Computed values

an As-site vacancy near the interface of Al2O3 atop As-terminated In0.5Ga0.5As(001) (3.8 Å into the In0.5Ga0.5As from interface 1, the upper As-terminated (001) face of In0.5Ga0.5As against Al2O3, at a site bonded to 2 Ga + 2 In) was studied in HISS (remark: one site in one model; a metastable level in HSE06; the defect moves or rebonds away from this site; includes a wider rearrangement of the stack; not converged with the cell's size; the same calculation in HSE06 missed its lab check), where its (-2/-3) charge transition level above the VBM of In0.5Ga0.5As equals 0.26 eV.